DFT results

Task: estimate the PET-OMat-S (machine-learned potential) result for the point defect V_Se^0 (site 1 of 4) in a sheet of Zr3TaSe8 (36-atom cell, μi = μi(pure element)).
Answer: defect formation enthalpy ΔHf 2.23 eV

Q: What does HSE06 hybrid DFT give for a (010) slab of HgZn2Se3 in No. 9 (slab thickness = 18.5 Å)?
A: The valence band maximum below the vacuum level is 6.11 eV.

Task: estimate the vdW-DF2 result for a (100) slab of AgCu4Al2 in No. 139 (slab thickness = 6.0 Å) (remark: doubtful: the cells may differ in a second way, such as a distortion that only some of them made, so their differences needn't come from the stated change).
Answer: DOS near EF (about ±0.2 eV) 0.304 states/eV per atom

Task: estimate the r2SCAN+D3(BJ)+SOC result for the point defect V_Sr^0 (10-fold site) in Sr2ZnAsBi in No. 36 (30-atom cell, μi = μi(pure element)) (remark: doubtful: it includes the strain energy of another functional's geometry).
Answer: defect formation enthalpy ΔHf 3.94 eV

Task: estimate the DFT-LDA result for LaCuAlSi2 in No. 119.
Answer: DOS near EF (about ±0.2 eV) 0.430 states/eV per atom

Q: What does DFT (PBEsol) give for the (100) surface of Ta8Pd in I4/mmm (9.6 Å film)?
A: The DOS near EF (about ±0.2 eV) is 1.093 states/eV per atom.

Q: What does HSE06 hybrid DFT give for YMn2Si in No. 160 (remark: doubtful: it includes the strain energy of another functional's geometry)?
A: The formation energy from the elements is 0.53 eV atom⁻¹.

Q: What does DFT (PBEsol) give for the point defect Fe_Y^0 in Y2FeC4 in No. 72 (supercell of 28 atoms)?
A: The mean radial shift ⟨Δr⟩ of the defect's first neighbours (negative if inward) is -0.054 angstrom and the largest atomic shift in the host crystal is 0.212 angstrom.

Q: What does r2SCAN+D3(BJ) give for the point defect Hf_Nb in Mg2ScNbO6 in No. 146 (substitution level 1/4)?
A: The total spin moment ms of the cell is 1 μ_B and the largest on-site spin moment is 0.175 μ_B.

Q: What does DFT-LDA give for the point defect Si_Ga in Sc2Cu3Ga in No. 166 (substitution level 1/4) (remark: doubtful: it includes the strain energy of another functional's geometry)?
A: The substitutional energy is -0.36 eV.

In experiments on undoped CdSnO3 (ilmenite, R-3), the band gap is 3.07 eV.
Q: What does DD-RSH-CAM give for V substituting for Sn in ilmenite CdSnO3 in R-3 (1 in 8) (remark: doubtful)?
A: The computed maximum bandgap in the neighbourhood of the Fermi energy is 3.748 eV.

Task: estimate the r2SCAN meta-GGA result for MgSnS2 in No. 47.
Answer: cell parameter a 3.827 angstrom, b-axis lattice constant 5.614 angstrom and cell parameter along the c axis 11.89 angstrom